1. RuPdP (space group F-43m, No. 216): MS1 ΔH_f -0.45 eV/atom
2. CaMgV2O7 (space group C2, No. 5): DFT (r2SCAN) elastic Debye temperature θ_D 424.2 K
3. B3N2P (space group Fmm2), at 2 GPa: PBE0 onset energy of strong light absorption (abs. coeff. 10/μm) 3.932 eV, reflectivity at 589 nm 17.87 %, n at 589 nm 2.465, imaginary refractive index (589 nm) 0.000, n at 193 nm 1.834, imaginary refractive index (193 nm) 0.831
4. ZrMoN2 (space group P4/mmm, No. 123): RPA@PBEsol (remark: doubtful: it includes the strain energy of another functional's geometry) ΔH_f -0.94 eV/atom